Within r²SCAN + SOC, ZrCu2SeS2 [C2/m, No. 12] (remark: The undoped crystal's own electrons and holes change the coefficient by 10 μV/K or more up to 10¹⁸ per cm³ at 600 K and up to 10¹⁹ at 900 K, and the second set's often at heavier doping and lower temperature too. Those values hang on the gap, and on giving electrons and holes the same relaxation time. r2SCAN usually makes a gap too narrow. HSE06 gives these bands a gap of 1.23 eV) is found to have a undoped conductivity over relaxation time (best conducting, 300 K) of 7.2e-06 ×10¹⁸ per Ω m s and a undoped conductivity over relaxation time (second, 300 K) of 2e-06 ×10¹⁸ per Ω m s.
A Ta_W center in silver ditungstate [P-1, No. 2] (2i site at (0.23, 0.79, 0.05), in equilibrium with the host's decomposition products) was studied in r²SCAN with HSE06 band edges (remark: further charges may be stable), where its formation energy with Fermi level in mid gap equals 0.56 eV.